At the r²SCAN level, Ba8Zn7Tc(CO3)8F16 [P-6] shows a largest atom-resolved magnetic moment of 3.29 μ_B and a μ_0M of 0.07 T. According to OFR2, Co2Fe [No. 139] has a largest atom-resolved magnetic moment of 2.77 μ_B, a μ_0M of 2.19 T, an abs(P(E_F)) of 56 % and a min(E_non-FM) − E_FM of 161 meV per magnetic atom. According to r²SCAN, Ni4FeS4 [I-42m] has a largest atom-resolved magnetic moment of 2.57 μ_B, a μ_0M of 0.00 T, an abs(P(E_F)) of 73 % and a min(E_non-FM) − E_FM of 18 meV per magnetic atom. At the r2SCAN+rVV10 level, IrNiCl6 [No. 5] shows a largest atom-resolved magnetic moment of 1.50 μ_B, a μ_0M of 0.07 T and a min(E_non-FM) − E_FM of 8 meV per magnetic atom.